Relaxed structures from a DFT study of Sc on Si's site next to interstitial F in SiC (P63mc); 4H polytype

They can include metastable forms, forms that only their symmetry keeps from distorting, and reference structures, such as a clean host or a free molecule. Many lattices were held, and may come from another functional. Learned potentials proposed many of the starting structures, and made any amorphous part.

A supercell with the defect (48 C, 1 F, 1 Sc and 47 Si atoms, charge +1, net moment 1 μB), relaxed in r2SCAN:
97
Lattice="9.2337 5.3311 0 -9.2337 5.3311 0 0 5.3311 10.0772" pbc="T T T"
Si 4.602 2.67 0.006
Si 6.107 5.285 0.01
Si 1.552 8.003 0.005
Si 0.043 10.612 0.01
F -1.535 2.163 0.932
C 1.527 2.665 1.888
C -6.16 5.334 1.882
C -3.083 5.332 1.879
C 0.003 5.332 1.878
C 3.08 5.333 1.881
C 6.158 5.346 1.905
C -4.619 7.999 1.894
C -1.54 8.003 1.888
C 1.54 7.999 1.894
C 4.628 7.996 1.889
C -0.004 10.676 1.905
C -1.539 2.638 2.315
Si -4.623 4.441 2.511
Si 1.546 4.441 2.51
Si 4.611 4.44 2.522
Si -1.539 4.5 2.543
Si -6.156 7.106 2.513
Si -3.078 7.114 2.515
Si 0 7.114 2.515
Si 3.079 7.106 2.513
Si -1.539 9.774 2.533
Si 1.545 9.771 2.522
Si 0.08 1.748 2.658
Si 6.078 7.08 2.658
C -1.539 4.438 4.425
C 1.554 4.43 4.398
C -6.16 7.098 4.402
C -3.076 7.103 4.415
C 0 7.103 4.414
C 3.084 7.097 4.401
C -4.616 9.767 4.411
C -1.538 9.775 4.434
C 1.54 9.767 4.411
C 4.604 9.761 4.398
C 6.124 7.098 4.499
C 0.035 12.43 4.499
Si -3.102 5.316 5.004
Si 0.024 5.316 5.004
Si 3.082 5.328 5.034
Si -4.631 7.987 5.011
Si -1.539 7.992 5.041
Si 1.554 7.987 5.011
Si -3.089 10.658 5.05
Si 0.012 10.659 5.049
Si 3.074 10.658 5.034
Si -7.67 7.999 5.064
Si 4.594 7.998 5.064
Si 7.695 7.989 5.072
C 0.041 5.295 6.872
C -4.657 7.986 6.885
C 1.579 7.986 6.884
C 4.604 8.002 6.935
C 6.113 10.626 6.872
C -6.153 10.662 6.924
C -3.088 10.696 6.908
C 0.009 10.698 6.906
C 3.074 10.662 6.924
C -1.54 13.332 6.946
C 1.551 13.334 6.936
C -1.538 7.984 6.982
Si -1.54 6.064 7.407
Si 1.545 6.221 7.541
Si -3.219 8.961 7.499
Si 0.141 8.964 7.495
Si 4.608 11.552 7.542
Si -6.169 8.894 7.568
Si 3.09 8.893 7.567
Si 6.14 8.868 7.558
Si -4.632 11.57 7.564
Si -1.54 11.554 7.56
Si 1.553 11.571 7.564
Si 0.014 14.198 7.56
Sc -1.532 7.957 9.192
C -1.542 5.791 9.262
C -3.287 9.024 9.347
C 0.217 9.033 9.342
C 1.525 6.234 9.44
C -1.54 11.555 9.448
C 4.625 11.564 9.44
C -6.179 8.899 9.461
C 3.102 8.898 9.459
C 6.139 8.857 9.453
C -4.639 11.59 9.453
C 1.561 11.593 9.453
C 0.015 14.183 9.456
Si -4.633 8.018 10.067
Si 1.557 8.017 10.067
Si -6.157 10.672 10.07
Si -3.103 10.692 10.057
Si 0.025 10.698 10.057
Si 3.078 10.672 10.068
Si -1.539 13.324 10.073

A supercell with the defect (48 C, 1 F, 1 Sc and 47 Si atoms, charge +1, net moment 1 μB), relaxed in HSE06:
97
Lattice="9.2337 5.3311 0 -9.2337 5.3311 0 0 5.3311 10.0772" pbc="T T T"
Si 4.604 2.67 0.006
Si 6.103 5.282 0.013
Si 1.551 8.002 0.005
Si 0.049 10.611 0.013
F -1.538 2.178 0.934
C 1.528 2.665 1.887
C -6.16 5.333 1.882
C -3.082 5.33 1.879
C 0.003 5.33 1.878
C 3.081 5.333 1.881
C 6.158 5.345 1.907
C -4.618 7.998 1.894
C -1.54 8.002 1.889
C 1.54 7.999 1.895
C 4.627 7.996 1.889
C -0.003 10.675 1.907
C -1.539 2.632 2.302
Si -4.624 4.441 2.511
Si 1.546 4.441 2.51
Si 4.611 4.439 2.522
Si -1.539 4.496 2.545
Si -6.156 7.106 2.513
Si -3.077 7.112 2.515
Si 0 7.112 2.515
Si 3.079 7.106 2.513
Si -1.539 9.772 2.534
Si 1.546 9.77 2.522
Si 0.081 1.748 2.659
Si 6.077 7.08 2.66
C -1.538 4.437 4.426
C 1.554 4.43 4.399
C -6.16 7.097 4.401
C -3.075 7.102 4.416
C -0.001 7.102 4.415
C 3.084 7.097 4.401
C -4.616 9.767 4.411
C -1.538 9.774 4.435
C 1.54 9.767 4.411
C 4.603 9.761 4.399
C 6.124 7.099 4.499
C 0.034 12.431 4.499
Si -3.102 5.315 5.004
Si 0.024 5.315 5.004
Si 3.082 5.327 5.034
Si -4.631 7.987 5.01
Si -1.539 7.992 5.042
Si 1.554 7.986 5.01
Si -3.089 10.658 5.049
Si 0.012 10.659 5.048
Si 3.074 10.658 5.034
Si -7.67 7.999 5.064
Si 4.593 7.998 5.064
Si 7.695 7.99 5.071
C 0.041 5.296 6.873
C -4.658 7.985 6.884
C 1.58 7.985 6.883
C 4.605 8.003 6.936
C 6.113 10.627 6.873
C -6.153 10.662 6.925
C -3.087 10.697 6.908
C 0.009 10.698 6.906
C 3.074 10.662 6.925
C -1.539 13.332 6.946
C 1.55 13.335 6.937
C -1.539 7.985 6.985
Si -1.54 6.067 7.401
Si 1.545 6.221 7.542
Si -3.221 8.962 7.498
Si 0.143 8.965 7.495
Si 4.608 11.553 7.542
Si -6.169 8.894 7.568
Si 3.09 8.893 7.568
Si 6.14 8.868 7.559
Si -4.632 11.57 7.564
Si -1.54 11.554 7.56
Si 1.552 11.571 7.564
Si 0.013 14.199 7.56
Sc -1.535 7.96 9.189
C -3.29 9.024 9.344
C 0.217 9.031 9.34
C 7.693 11.119 9.263
C 1.526 6.235 9.44
C -1.54 11.555 9.449
C 4.625 11.565 9.441
C -6.181 8.9 9.461
C 3.104 8.899 9.459
C 6.141 8.857 9.454
C -4.639 11.591 9.454
C 1.562 11.593 9.453
C 0.014 14.185 9.456
Si -4.636 8.02 10.066
Si 1.56 8.019 10.066
Si -6.156 10.673 10.069
Si -3.105 10.693 10.056
Si 0.027 10.697 10.055
Si 3.077 10.673 10.068
Si -1.539 13.324 10.074

A supercell with the defect (48 C, 1 F, 1 Sc and 47 Si atoms, charge +1, net moment 1 μB), relaxed in PBEsol:
97
Lattice="9.2337 5.3311 0 -9.2337 5.3311 0 0 5.3311 10.0772" pbc="T T T"
Si 4.599 2.667 0.009
Si 6.111 5.292 0.003
Si 1.552 8.006 0.008
Si 0.028 10.62 0.005
F -1.501 2.193 0.936
C 1.524 2.665 1.888
C -6.162 5.335 1.881
C -3.084 5.332 1.88
C 0.002 5.333 1.879
C 3.079 5.333 1.879
C 6.159 5.349 1.901
C -4.621 7.999 1.895
C -1.542 8.005 1.888
C 1.539 8 1.895
C 4.627 7.996 1.888
C -0.007 10.679 1.905
C -1.538 2.642 2.316
Si -4.625 4.441 2.51
Si 1.545 4.442 2.51
Si 4.612 4.442 2.519
Si -1.54 4.502 2.549
Si -6.158 7.106 2.515
Si -3.079 7.115 2.515
Si -0.002 7.116 2.515
Si 3.079 7.106 2.512
Si -1.541 9.775 2.533
Si 1.542 9.773 2.52
Si 0.081 1.747 2.666
Si 6.076 7.081 2.657
C -1.539 4.439 4.43
C 1.555 4.429 4.397
C -6.16 7.097 4.402
C -3.075 7.102 4.414
C -0.001 7.102 4.413
C 3.086 7.096 4.399
C -4.615 9.767 4.409
C -1.539 9.773 4.434
C 1.538 9.766 4.409
C 4.601 9.76 4.397
C 6.125 7.099 4.501
C 0.035 12.431 4.508
Si -3.104 5.316 5.003
Si 0.025 5.315 5.004
Si 3.083 5.327 5.034
Si -4.63 7.987 5.01
Si -1.539 7.99 5.043
Si 1.554 7.985 5.006
Si -3.088 10.657 5.05
Si 0.011 10.657 5.048
Si 3.072 10.657 5.034
Si -7.668 8 5.068
Si 4.593 7.998 5.064
Si 7.695 7.991 5.072
C 0.046 5.293 6.87
C -4.655 7.984 6.885
C 1.58 7.982 6.88
C 4.603 8 6.937
C 6.105 10.625 6.869
C -6.152 10.66 6.924
C -3.086 10.694 6.91
C 0.005 10.701 6.906
C 3.071 10.66 6.924
C -1.541 13.334 6.948
C 1.552 13.334 6.94
C -1.535 7.981 6.982
Si -1.542 6.052 7.414
Si 1.544 6.219 7.54
Si -3.209 8.954 7.499
Si 0.137 8.96 7.481
Si 4.606 11.551 7.542
Si -6.165 8.893 7.569
Si 3.086 8.891 7.566
Si 6.138 8.87 7.561
Si -4.631 11.567 7.564
Si -1.542 11.555 7.561
Si 1.55 11.569 7.563
Si 0.013 14.2 7.563
Sc -1.514 7.946 9.184
C -1.55 5.804 9.257
C 0.23 9.045 9.333
C 1.524 6.231 9.438
C -3.274 9.013 9.352
C -1.543 11.559 9.45
C 4.618 11.561 9.439
C -6.175 8.897 9.461
C 3.098 8.896 9.458
C 6.133 8.857 9.454
C -4.637 11.584 9.453
C 1.559 11.592 9.452
C 0.016 14.184 9.458
Si -4.629 8.012 10.068
Si 1.556 8.009 10.072
Si -6.158 10.671 10.07
Si -3.1 10.688 10.059
Si 0.02 10.708 10.06
Si 3.075 10.671 10.067
Si -1.542 13.329 10.073

A supercell with the defect (48 C, 1 F, 1 Sc and 47 Si atoms, charge +1, net moment 1 μB), relaxed in RPBE:
97
Lattice="9.2337 5.3311 0 -9.2337 5.3311 0 0 5.3311 10.0772" pbc="T T T"
Si 4.6 2.669 0.009
Si 6.11 5.289 0.006
Si 1.553 8.005 0.007
Si 0.034 10.615 0.006
F -1.524 2.163 0.94
C 1.525 2.665 1.887
C -6.161 5.334 1.881
C -3.084 5.332 1.879
C 0.003 5.333 1.878
C 3.08 5.333 1.879
C 6.158 5.348 1.904
C -4.62 7.999 1.895
C -1.541 8.004 1.888
C 1.54 8 1.895
C 4.628 7.996 1.888
C -0.005 10.678 1.905
C -1.539 2.645 2.33
Si -4.625 4.441 2.51
Si 1.546 4.442 2.51
Si 4.612 4.442 2.52
Si -1.54 4.505 2.547
Si -6.157 7.106 2.514
Si -3.078 7.115 2.515
Si -0.001 7.116 2.514
Si 3.079 7.106 2.512
Si -1.54 9.775 2.533
Si 1.543 9.772 2.521
Si 0.082 1.748 2.665
Si 6.075 7.081 2.662
C -1.539 4.439 4.429
C 1.556 4.429 4.396
C -6.16 7.097 4.401
C -3.075 7.103 4.413
C -0.001 7.102 4.412
C 3.085 7.096 4.399
C -4.615 9.767 4.409
C -1.538 9.774 4.434
C 1.539 9.766 4.409
C 4.601 9.76 4.396
C 6.123 7.099 4.505
C 0.036 12.431 4.507
Si -3.104 5.316 5.002
Si 0.026 5.316 5.002
Si 3.083 5.327 5.034
Si -4.63 7.987 5.009
Si -1.539 7.99 5.041
Si 1.554 7.986 5.006
Si -3.089 10.656 5.049
Si 0.012 10.657 5.048
Si 3.073 10.658 5.033
Si -7.668 8 5.067
Si 4.592 7.999 5.065
Si 7.695 7.99 5.073
C 0.047 5.294 6.869
C -4.657 7.983 6.883
C 1.581 7.982 6.88
C 4.603 8.002 6.937
C 6.106 10.625 6.869
C -6.151 10.661 6.924
C -3.086 10.696 6.909
C 0.006 10.701 6.906
C 3.071 10.661 6.924
C -1.54 13.334 6.949
C 1.552 13.335 6.939
C -1.537 7.983 6.978
Si -1.541 6.055 7.408
Si 1.545 6.22 7.541
Si -3.214 8.957 7.496
Si 0.139 8.961 7.484
Si 4.607 11.552 7.542
Si -6.165 8.893 7.569
Si 3.087 8.892 7.567
Si 6.139 8.87 7.56
Si -4.631 11.568 7.564
Si -1.541 11.555 7.561
Si 1.551 11.57 7.564
Si 0.013 14.2 7.562
Sc -1.523 7.952 9.186
C -1.546 5.793 9.254
C -3.284 9.021 9.348
C 0.227 9.041 9.337
C 1.524 6.233 9.439
C -1.541 11.557 9.449
C 4.622 11.563 9.439
C -6.176 8.899 9.461
C 3.1 8.897 9.458
C 6.135 8.856 9.454
C -4.638 11.588 9.453
C 1.561 11.593 9.453
C 0.017 14.181 9.457
Si -4.632 8.014 10.068
Si 1.558 8.012 10.07
Si -6.158 10.672 10.07
Si -3.102 10.692 10.057
Si 0.023 10.706 10.058
Si 3.077 10.672 10.067
Si -1.54 13.327 10.073
